Calculated properties

We ran SevenNet-0 (machine-learned potential) on monoclinic TaLa₂SbO₈ (space group Cm) (remark: doubtful: the cell and its end members may not have kept one structure) and found that its energy of mixing from LaTaO4 and LaSbO4 in the Cmc21 structure is -4.169 meV/atom.